[HSE06+D3(BJ)] Mo4ReS8Se2 (Cm), nanosheet, thickness of 2 layers: E_vac − EF = 4.1 eV
[DFT (PBEsol)] CoPtCu4(10-10) surface (P-3m1), 9.0 Å thick film: E_vac − EF = 4.9 eV
[HISS] NbMo2(110) surface (I4/mmm), 9.0 Å thick film (remark: doubtful): E_vac − EF = 4.5 eV
[HISS] HfTiAuCu (P4mm), (110) surface, 6.9 Å film: E_vac − EF = 4.5 eV
[vdW-DF] Ta2NbAsP2(010) surface (Amm2), 10.0 Å thick film: E_vac − EF = 4.3 eV
[DFT-LDA] WTi2VC4 (C2/m), (010) surface, 7.5 Å film: E_vac − EF = 4.4 eV
[DFT (PBEsol)] Ba2SrZn2Ga2 (R-3m), (11-20) surface, 11.2 Å film: E_vac − EF = 2.8 eV
[hybrid DFT (HSE06)] Sc5RhAu4 (P4/mmm), (110) surface, 9.4 Å film: E_vac − EF = 3.7 eV
[DFT (PBEsol)] NbWMn4(10-10) surface (P-3m1), 4.1 Å thick film (remark: doubtful): E_vac − EF = 4.4 eV
[TM] ZrNbNiP (P21/m), (010) surface, 8.9 Å film: E_vac − EF = 3.8 eV
[DFT (PBEsol)] MgZrNi2Bi2(110) surface (I-42d), 10.9 Å thick film: E_vac − EF = 4.0 eV
[WC] Sr3P2 (P-3m1), (10-10) surface, 8.8 Å film: E_vac − EF = 3.5 eV
[DFT (PBEsol)] CaRuAsF(100) surface (P4/nmm), 6.0 Å thick film: E_vac − EF = 3.9 eV
[WC] La5NS4 (I4/mmm), (100) surface, 8.1 Å film: E_vac − EF = 2.1 eV
[DFT (PBEsol)] HfN(10-10) surface (P63/mmc), 10.8 Å thick film: E_vac − EF = 3.8 eV [experiment: HfN (Fm-3m): work function 3.7 eV]
[DFT (r2SCAN)] Cd4SnS5(001) surface (I4/mmm), 13.6 Å thick film (remark: doubtful): E_vac − EF = 4.0 eV
[DFT (r2SCAN)] TiRh3(10-10) surface (P63/mmc), 9.4 Å thick film: E_vac − EF = 4.3 eV
[HSE03] Zr8NO2 (P-3m1), (10-10) surface, 5.8 Å film: E_vac − EF = 3.1 eV
[DFT (r2SCAN)] Sr2PdZn(11-20) surface (R3m), 8.8 Å thick film: E_vac − EF = 2.8 eV
[DFT-LDA] ScPdAuZn(110) surface (F-43m), 13.5 Å thick film: E_vac − EF = 4.4 eV
[v2-sregTM] Ba4CaZn, film with its surfaces parallel to the (101) planes, around 8 Å in thickness, indices relative to the ordered structure's axes, outermost Ba exchanged for La: E_vac − EF = 2.8 eV
[r2SCAN+SOC] RuRh2Pd(110) surface (P4/mmm), 5.7 Å thick film: E_vac − EF = 4.9 eV
[vdW-DF-cx] Hf2TaSe6, nanosheet: E_vac − EF = 5.0 eV
[HISS] Sr3YZn4 (P4/mmm), (110) surface, 7.9 Å film: E_vac − EF = 3.0 eV
[optB88-vdW] Sc2HfIr2(11-20) surface (P-3m1), 8.9 Å thick film: E_vac − EF = 4.0 eV
[DFT (PBEsol)] TiMnSb(100) surface (P4/nmm), 6.1 Å thick film (remark: doubtful): E_vac − EF = 4.0 eV
[HSEsol] BaMn2Ge2 (I4/mmm), (100) surface, 4.0 Å film: E_vac − EF = 3.0 eV
[DFT (r2SCAN)] MgYAuCu, film with its surfaces parallel to the (110) planes, approximately 7 Å thick: E_vac − EF = 3.4 eV
[vdW-DF-cx] Ba2LaRh (P4/nmm), (100) surface, 6.1 Å film (remark: doubtful): E_vac − EF = 1.0 eV
[HISS] Hf5C4N (C2/m), (100) surface, 18.7 Å film: E_vac − EF = 4.2 eV
[DFT (PBEsol)] CoNi3Cu2 (Pmn21), (100) surface, 6.2 Å film: E_vac − EF = 4.6 eV
[DFT (r2SCAN)] Pu2Rh2In (P4/mbm), (100) surface, 11.1 Å film: E_vac − EF = 3.0 eV